{"compound": "CoFe₃Ni₂", "space_group": "#47", "method": "MEAM (force field)", "VRH shear modulus G [GPa]": 61.17, "E_VRH [GPa]": 165.9, "Poisson's ratio (Hill)": 0.356, "speed of sound (longitudinal, polycrystalline) [km s⁻¹]": 5.761, "transverse sound velocity vt of the polycrystalline aggregate [km s⁻¹]": 2.720, "elastic-constant Debye temperature TD [K]": 403.6}
{"compound": "strontium thioaluminate", "space_group": "#97", "method": "PBEsol", "VRH shear modulus G [GPa]": 24.98, "E_VRH [GPa]": 61.99, "stiffness matrix element C11 [GPa]": 61.50, "stiffness matrix element C12 [GPa]": 22.13, "stiffness matrix element C13 [GPa]": 19.93}
{"compound": "CN₄Nb₃V₂", "space_group": "#156", "method": "PET-OMat-S (machine-learned potential)", "VRH shear modulus G [GPa]": 194.5, "E_VRH [GPa]": 483.8, "stiffness matrix element C11 [GPa]": 573.6, "stiffness matrix element C12 [GPa]": 166.9, "stiffness matrix element C13 [GPa]": 158.7, "stiffness matrix element C33 [GPa]": 730.4}
{"compound": "ordered Hg₀.₇₅Mg₀.₂₅Se₀.₂₅Te₀.₇₅", "space_group": "#25", "method": "PET-MAD-S 1.6+D3(BJ) (machine-learned potential)", "VRH shear modulus G [GPa]": 11.41, "E_VRH [GPa]": 31.35, "Poisson's ratio (Hill)": 0.374, "speed of sound (longitudinal, polycrystalline) [km s⁻¹]": 2.875, "transverse sound velocity vt of the polycrystalline aggregate [km s⁻¹]": 1.291, "elastic-constant Debye temperature TD [K]": 135.2}